First-principles data

According to revPBE, the AgGaO2(11-20) surface (space group P3m1) (thickness t = 9.6 Å) (remark: doubtful: the cells may differ in a second way, such as a distortion that only some of them made, so their differences needn't come from the stated change) has an ionization potential of 5.86 eV. At the PW91 level, the alpha-ZnP2(001) surface (thickness t = 4.6 Å) shows an ionization potential of 5.06 eV. At the DFT-PBEsol level, the (001) surface of Rb2CaH4 (space group I4/mmm) (21.9 Å film) shows an ionization potential of 4.02 eV. At the DFT-PBE level, the (100) surface of InGaAlAs3 (space group Imm2) (4.2 Å film) shows an ionization potential of 5.18 eV. According to DFT-PBE, the ordered Mg0.5Cd0.5Te(11-20) surface (space group P3m1) (thickness t = 9.1 Å) has an ionization potential of 5.61 eV. According to RPBE+D3, an isolated sheet of BiTeCl (space group P63mc) (1L) (remark: doubtful) has an ionization potential of 6.78 eV. At the DFT (LDA) level, the monoclinic InGaO3(001) surface (space group C2/m) (thickness t = 11.8 Å) shows an ionization potential of 6.88 eV. At the DFT (LDA) level, an isolated sheet of rhombohedral Sb2Te3 (space group R-3m) (1L) shows an ionization potential of 5.21 eV.